DFT results

Task: estimate the transition-state theory on HSE06-D3(BJ)//r2SCAN+rVV10 result for the reaction WF6 → WF5* + F* (opening one of the surface's Si-O bonds) on methylated amorphous SiO2 (a model of SiOCH), with 2.8 Si-CH3 and 1.4 OH per nm² (1.45 nm² cell, gas at 10 Pa) (remark: r2SCAN+rVV10 missed its lab check on sticking probabilities; one patch of a glass that a learned potential made; the slab may have a lower form; with estimated vibrations).
Answer: log10 of the surface reaction rate constant relative to the adsorbed state, k in s⁻¹, T = 250 °C 0.6